When Hg2Sn2Bi3As (C2) is calculated with DFT-r2SCAN, the density of states within about 0.4 eV of the Fermi energy is 0.145 states/eV per atom.

We ran DFT-r2SCAN on CsRbLi4I6 (C2/m) (remark: without LO-TO splitting) and found that its highest Γ-point phonon frequency is 297 cm-1.

When Cu2ZnGeSeS3 (Cm) is calculated with SevenNet-l3i5 (machine-learned potential), the E_form is -0.4 eV/atom.

We ran r2SCAN+D3(BJ)-ATM on ZrAlB4 (Pmmm) (superlattice with 1/1 periodicity) and found that its density of states within about 0.4 eV of the Fermi energy is 0.147 states/eV per atom, its ħω_p (directional average) is 5.490 eV and its direction-averaged ρλ is 14.77 10⁻¹⁶ Ω m².